GGA-PBEsol gives Mn₂OsSi [F4̄3m] a density of states within about 0.2 eV of the Fermi level of 0.339 states/eV per atom, a mean Fermi velocity of 2.432 10⁵ m/s, a spin polarisation near the Fermi level of 61.95 %, a largest spin moment on one atom of 2.352 μB, a shear modulus (Hill average) of 135.5 GPa and a Young's modulus (Hill average) of 348.7 GPa. MS-B86bl gives CeRu₂CP [Cmcm] (biaxial ε_∥ = +2.25%, (001) plane) (remark: doubtful: the average over energy may be far from the value at the Fermi level itself, and can even change the other way) a density of states within about 0.2 eV of the Fermi level of 1.091 states/eV per atom. optB88-vdW predicts that NiRuCu3 [Imm2] has a density of states within about 0.2 eV of the Fermi level of 0.895 states/eV per atom. v2-sregTM gives HfMo₂CrN₄ [P3m1] a density of states within about 0.2 eV of the Fermi level of 0.463 states/eV per atom, a spin polarisation near the Fermi level of 4.47 % and a largest spin moment on one atom of 2.407 μB. DFT-LDA predicts that Ca₂RuCoSn₄ [Amm2] has a density of states within about 0.2 eV of the Fermi level of 0.549 states/eV per atom. LAK predicts that Sn₃Be₂Se₃Te₂ [R3m] (under an applied pressure of 4 GPa) has a density of states within about 0.2 eV of the Fermi level of 0.284 states/eV per atom. DFT-LDA predicts that Fe₆O [P3̄1m] has a density of states within about 0.2 eV of the Fermi level of 1.137 states/eV per atom, a spin polarisation near the Fermi level of -48.61 % and a largest spin moment on one atom of 2.660 μB. GGA-PBEsol gives B₄N₂PBi [Cm] a density of states within about 0.2 eV of the Fermi level of 0.262 states/eV per atom. r2SCAN meta-GGA gives FeSi [P63/mmc] (started as wurtzite) a density of states within about 0.2 eV of the Fermi level of 0.723 states/eV per atom, a mean Fermi velocity of 3.947 10⁵ m/s, a spin polarisation near the Fermi level of -51.44 % and a largest spin moment on one atom of 2.000 μB. r²SCAN-L gives ordered Hf₀.₅Ti₂.₅Sn₂ [P4/m] (under biaxial strain of +1.5% in the (001) plane, other dimensions fixed) a density of states within about 0.2 eV of the Fermi level of 0.943 states/eV per atom. GGA-PBEsol gives LaFeCN [P4/nmm] (under an applied pressure of 5 GPa) a density of states within about 0.2 eV of the Fermi level of 0.396 states/eV per atom. GGA-PBEsol predicts that Ti₂GaC [R3m] (uniaxially strained by -2% along [11̄00]) has a density of states within about 0.2 eV of the Fermi level of 0.332 states/eV per atom, a mean Fermi velocity of 4.263 10⁵ m/s, an energy relative to the unstrained cell of 5.102 meV/atom and a uniaxial stress, positive in tension of -6.098 GPa.